First-principles data

ScNiZn$_3$ in No. 221 / DFT (r2SCAN) / plasma energy: 3.03 eV / rms electron group velocity at E$_F$: 3.26 ×10⁵ m/s / product of electrical resistivity ρ and carrier mean free path λ: 19.1 ×10⁻¹⁶ Ω m²
Ba$_3$GaAlGe$_2$ in No. 44 / DFT (r2SCAN) / plasma energy: 2.08 eV / rms electron group velocity at E$_F$: 3.83 ×10⁵ m/s / product of electrical resistivity ρ and carrier mean free path λ: 45.4 ×10⁻¹⁶ Ω m² / smallest intraband plasma frequency: 0.66 eV / maximum plasma frequency: 2.88 eV / ρλ along the most favorable axis: 24.9 ×10⁻¹⁶ Ω m²